formula & system & theory & remark & total binding energy of the two coadsorbed reactants relative to the free molecules and surface (negative if bound) [eV] & reaction energy ΔE$_{r}$ (free reactants to adsorbed products, desorption excluded) [eV] \\
\hline
amorphous SiO$_{2}$ terminated with free OH groups at 1.4 per nm² & etch step (*O)2SiF2 + HF(g) + H2O(g) → (*O)SiF3 + *OH + H2O(g) (HF breaking the Si-O back bond, with H2O as the proton's relay; once the site has reacted with 1 HF), at the Si that starts bonded to F at 1.58, F at 1.58, O at 1.59 and O at 1.61 Å, whose 1.61 Å bond breaks, 1.45 nm² cell & HSE06-D3(BJ)//r2SCAN+rVV10 & not checked against measurements; one patch of a glass that a learned potential made; one site of one small amorphous model; the surface is metastable, as it has a lower form & -1.21 & -1.36 \\